{"formula": "NaCdF3", "sg": "R3c", "xc": "HSE06", "calculated VBM–CBM gap [eV]": 5.62}
{"formula": "2H-NbLiS2", "xc": "r²SCAN+D3", "magnetization M [μB per atom]": 0.00}